First-principles data

WC predicts that Ba2ZrSnO6 in Fm-3m (remark: doubtful: the cell and its end members may not have kept one structure) has an excess enthalpy over a mechanical mixture of Pm-3m BaSnO3 and Pm-3m BaZrO3 of -33.90 meV per atom.